First-principles data

Task: estimate the hybrid DFT (HSE06) result for LiV₂O₆H [P2/c, monoclinic].
Answer: theoretical band gap Eg 3.92 eV

Task: estimate the DFT (r2SCAN) result for KSrF3 [R3c].
Answer: electronic part of the relative permittivity at the r²SCAN level 1.95